Within r2SCAN meta-GGA, Ag2 La1 Mg4 (Cmmm) is found to have an absorption cross section per particle volume (C_abs/V) for a small sphere immersed in water, 400 to 700 nm of 19 μm²/μm³ and an absorption cross section per particle volume (C_abs/V) for a small sphere immersed in water, 700 to 1350 nm of 4.0 μm²/μm³.
Within r2SCAN meta-GGA, BaPtAsO6 (P312) is found to have an absorption cross section per particle volume (C_abs/V) for a small sphere immersed in water, 400 to 700 nm of 4.9 μm²/μm³ and an absorption cross section per particle volume (C_abs/V) for a small sphere immersed in water, 700 to 1350 nm of 2.7 μm²/μm³.
Within r2SCAN meta-GGA, Sr2Pt4Ge3P (P-4m2) is found to have an absorption cross section per particle volume (C_abs/V) for a small sphere immersed in water, 400 to 700 nm of 28 μm²/μm³ and an absorption cross section per particle volume (C_abs/V) for a small sphere immersed in water, 700 to 1350 nm of 5.2 μm²/μm³.
Within r2SCAN meta-GGA, CaPd4P3 (P4/mmm) is found to have an absorption cross section per particle volume (C_abs/V) for a small sphere immersed in water, 400 to 700 nm of 22 μm²/μm³ and an absorption cross section per particle volume (C_abs/V) for a small sphere immersed in water, 700 to 1350 nm of 9.1 μm²/μm³.
Ni2 Pt1 W1 (Pnma) was studied in r2SCAN meta-GGA, where its absorption cross section per particle volume (C_abs/V) for a small sphere immersed in water, 400 to 700 nm equals 7.3 μm²/μm³ and its absorption cross section per particle volume (C_abs/V) for a small sphere immersed in water, 700 to 1350 nm equals 2.9 μm²/μm³.
MgZr3N4 (I4/mmm) was studied in r2SCAN meta-GGA, where its absorption cross section per particle volume (C_abs/V) for a small sphere immersed in water, 400 to 700 nm equals 38 μm²/μm³ and its absorption cross section per particle volume (C_abs/V) for a small sphere immersed in water, 700 to 1350 nm equals 5.3 μm²/μm³.
BaPdTlPb (Cmc21) was studied in r2SCAN meta-GGA, where its absorption cross section per particle volume (C_abs/V) for a small sphere immersed in water, 400 to 700 nm equals 17 μm²/μm³ and its absorption cross section per particle volume (C_abs/V) for a small sphere immersed in water, 700 to 1350 nm equals 7.5 μm²/μm³.
Within r2SCAN meta-GGA, In1 Ir1 La2 (P4/mmm) is found to have an absorption cross section per particle volume (C_abs/V) for a small sphere immersed in water, 400 to 700 nm of 18 μm²/μm³ and an absorption cross section per particle volume (C_abs/V) for a small sphere immersed in water, 700 to 1350 nm of 4.9 μm²/μm³.
Within r2SCAN meta-GGA, Mg2 Sn4 Sr3 (C2/m) is found to have an absorption cross section per particle volume (C_abs/V) for a small sphere immersed in water, 400 to 700 nm of 11 μm²/μm³ and an absorption cross section per particle volume (C_abs/V) for a small sphere immersed in water, 700 to 1350 nm of 3.1 μm²/μm³.
Within r²SCAN+rVV10, La1 Sc1 Te4 Y2 (P2/m) is found to have an absorption cross section per particle volume (C_abs/V) for a small sphere immersed in water, 400 to 700 nm of 22 μm²/μm³ and an absorption cross section per particle volume (C_abs/V) for a small sphere immersed in water, 700 to 1350 nm of 20 μm²/μm³.
B1 Co1 Rh2 Y1 (P4/mmm) was studied in r2SCAN meta-GGA, where its absorption cross section per particle volume (C_abs/V) for a small sphere immersed in water, 400 to 700 nm equals 13 μm²/μm³ and its absorption cross section per particle volume (C_abs/V) for a small sphere immersed in water, 700 to 1350 nm equals 3.0 μm²/μm³.
Bi3 Sb1 Te2 Y6 (C2/m) was studied in r²SCAN+rVV10, where its absorption cross section per particle volume (C_abs/V) for a small sphere immersed in water, 400 to 700 nm equals 11 μm²/μm³ and its absorption cross section per particle volume (C_abs/V) for a small sphere immersed in water, 700 to 1350 nm equals 9.1 μm²/μm³.
Ir1 Ni1 Te6 (R-3) was studied in r2SCAN meta-GGA, where its absorption cross section per particle volume (C_abs/V) for a small sphere immersed in water, 400 to 700 nm equals 14 μm²/μm³ and its absorption cross section per particle volume (C_abs/V) for a small sphere immersed in water, 700 to 1350 nm equals 3.5 μm²/μm³.
Within r2SCAN meta-GGA, Ni2 Ti5 Zn1 Zr2 (P4/mbm) is found to have an absorption cross section per particle volume (C_abs/V) for a small sphere immersed in water, 400 to 700 nm of 14 μm²/μm³ and an absorption cross section per particle volume (C_abs/V) for a small sphere immersed in water, 700 to 1350 nm of 4.4 μm²/μm³.
Within r2SCAN meta-GGA, Y1 Zn4 (Cmcm) is found to have an absorption cross section per particle volume (C_abs/V) for a small sphere immersed in water, 400 to 700 nm of 22 μm²/μm³ and an absorption cross section per particle volume (C_abs/V) for a small sphere immersed in water, 700 to 1350 nm of 3.6 μm²/μm³.
Within r2SCAN meta-GGA, B1 Ir1 Mg1 Rh2 (P4/mmm) is found to have an absorption cross section per particle volume (C_abs/V) for a small sphere immersed in water, 400 to 700 nm of 13 μm²/μm³ and an absorption cross section per particle volume (C_abs/V) for a small sphere immersed in water, 700 to 1350 nm of 5.6 μm²/μm³.
ordered Hf₀.₂₅Zr₀.₇₅Pd (Pm) was studied in r2SCAN meta-GGA, where its absorption cross section per particle volume (C_abs/V) for a small sphere immersed in water, 400 to 700 nm equals 18 μm²/μm³ and its absorption cross section per particle volume (C_abs/V) for a small sphere immersed in water, 700 to 1350 nm equals 5.3 μm²/μm³.
Within r2SCAN meta-GGA, Sr2PdAg3 (Pmm2) is found to have an absorption cross section per particle volume (C_abs/V) for a small sphere immersed in water, 400 to 700 nm of 28 μm²/μm³ and an absorption cross section per particle volume (C_abs/V) for a small sphere immersed in water, 700 to 1350 nm of 9.0 μm²/μm³.
ordered TaW₂.₅Mo₀.₅ (Pbam) was studied in r2SCAN meta-GGA, where its absorption cross section per particle volume (C_abs/V) for a small sphere immersed in water, 400 to 700 nm equals 12 μm²/μm³ and its absorption cross section per particle volume (C_abs/V) for a small sphere immersed in water, 700 to 1350 nm equals 4.3 μm²/μm³.
Within r2SCAN meta-GGA, Ca6Zn5Sn (Immm) is found to have an absorption cross section per particle volume (C_abs/V) for a small sphere immersed in water, 400 to 700 nm of 28 μm²/μm³ and an absorption cross section per particle volume (C_abs/V) for a small sphere immersed in water, 700 to 1350 nm of 7.3 μm²/μm³.
N2 Ti5 (C2/c) was studied in r2SCAN meta-GGA, where its absorption cross section per particle volume (C_abs/V) for a small sphere immersed in water, 400 to 700 nm equals 15 μm²/μm³ and its absorption cross section per particle volume (C_abs/V) for a small sphere immersed in water, 700 to 1350 nm equals 5.6 μm²/μm³.
Ir1 La2 Si1 (P2₁/m) was studied in r2SCAN meta-GGA, where its absorption cross section per particle volume (C_abs/V) for a small sphere immersed in water, 400 to 700 nm equals 15 μm²/μm³ and its absorption cross section per particle volume (C_abs/V) for a small sphere immersed in water, 700 to 1350 nm equals 6.0 μm²/μm³.
Ce1 La2 N4 Y1 (P2/m) was studied in r2SCAN meta-GGA, where its absorption cross section per particle volume (C_abs/V) for a small sphere immersed in water, 400 to 700 nm equals 10 μm²/μm³ and its absorption cross section per particle volume (C_abs/V) for a small sphere immersed in water, 700 to 1350 nm equals 15 μm²/μm³.
Al1 Cr1 Mn1 Ti1 (F-43m) was studied in r2SCAN meta-GGA, where its absorption cross section per particle volume (C_abs/V) for a small sphere immersed in water, 400 to 700 nm equals 11 μm²/μm³ and its absorption cross section per particle volume (C_abs/V) for a small sphere immersed in water, 700 to 1350 nm equals 3.2 μm²/μm³.
Within r2SCAN meta-GGA, PdPt2Ag6 (C2/m) is found to have an absorption cross section per particle volume (C_abs/V) for a small sphere immersed in water, 400 to 700 nm of 20 μm²/μm³ and an absorption cross section per particle volume (C_abs/V) for a small sphere immersed in water, 700 to 1350 nm of 6.1 μm²/μm³.
Fe1 N2 Ti4 (Cmcm) was studied in r2SCAN meta-GGA, where its absorption cross section per particle volume (C_abs/V) for a small sphere immersed in water, 400 to 700 nm equals 12 μm²/μm³ and its absorption cross section per particle volume (C_abs/V) for a small sphere immersed in water, 700 to 1350 nm equals 4.3 μm²/μm³.
As1 Ca1 Pt5 (P4/mmm) was studied in r2SCAN meta-GGA, where its absorption cross section per particle volume (C_abs/V) for a small sphere immersed in water, 400 to 700 nm equals 12 μm²/μm³ and its absorption cross section per particle volume (C_abs/V) for a small sphere immersed in water, 700 to 1350 nm equals 3.5 μm²/μm³.
Ge1 Sn2 Sr6 (P-62m) was studied in r2SCAN meta-GGA, where its absorption cross section per particle volume (C_abs/V) for a small sphere immersed in water, 400 to 700 nm equals 19 μm²/μm³ and its absorption cross section per particle volume (C_abs/V) for a small sphere immersed in water, 700 to 1350 nm equals 2.2 μm²/μm³.
Within r2SCAN meta-GGA, Cr3S4 (Fd-3m) is found to have an absorption cross section per particle volume (C_abs/V) for a small sphere immersed in water, 400 to 700 nm of 14 μm²/μm³ and an absorption cross section per particle volume (C_abs/V) for a small sphere immersed in water, 700 to 1350 nm of 4.4 μm²/μm³.
Ge4 Rh7 Y3 (C2/m) was studied in r2SCAN meta-GGA, where its absorption cross section per particle volume (C_abs/V) for a small sphere immersed in water, 400 to 700 nm equals 15 μm²/μm³ and its absorption cross section per particle volume (C_abs/V) for a small sphere immersed in water, 700 to 1350 nm equals 4.6 μm²/μm³.
Pb1 Pd2 Sr2 (C2/c) was studied in r2SCAN meta-GGA, where its absorption cross section per particle volume (C_abs/V) for a small sphere immersed in water, 400 to 700 nm equals 27 μm²/μm³ and its absorption cross section per particle volume (C_abs/V) for a small sphere immersed in water, 700 to 1350 nm equals 6.5 μm²/μm³.
Within r²SCAN+rVV10, K1 Sb1 Tl2 (Cmcm) is found to have an absorption cross section per particle volume (C_abs/V) for a small sphere immersed in water, 400 to 700 nm of 9.4 μm²/μm³ and an absorption cross section per particle volume (C_abs/V) for a small sphere immersed in water, 700 to 1350 nm of 4.6 μm²/μm³.